Calculated properties

HSE06 gives a C dangling bond (backed by three Si, a C adatom over a second-layer C) with P in place of the C near the interface of SiO2 on the polar faces of 4H-SiC (0.4 Å into the amorphous SiO2 from interface 1, the Si face, (0001), of 4H-SiC against SiO2) (remark: one site in one model) a total spin magnetic moment (q = +2) of 0.00 μ_B, a shortest interatomic distance from the P atom to a bonded neighbour, C, charge state +2 of 2.059 angstrom and a net atomic charge on the P atom from IAO population analysis, charge state +2 of 0.14 e.